DFT results

Compound & Space group & Case & Method & Ionization energy [eV] \\
\hline
NaGeP (10$\bar{1}$0) & P6$_{3}$mc & 12.5 Å thick film & DFT (r2SCAN) & 3.82 \\